Calculated properties

Calculations on Zr3ON(0001) (space group R-3, rhombohedral) with r2SCAN yield a work function of 4.15 eV.
With r2SCAN, we obtain for Sm2O5C (space group Cmcm, orthorhombic) a density of 6.28 g/cm³ and an energy above competing phases of -74 meV/atom.
With HSE06, we obtain for TlLa11Nb4O28 (space group Pm) a volume of 15.0 Å³ per atom.
Calculations on TaZr3N4(100) (space group Pm-3m, cubic) with learned potential, on a structure that it relaxed and DFT didn't yield an adsorption energy of CO by a learned potential, on a structure that it relaxed and DFT didn't of -1.23 eV.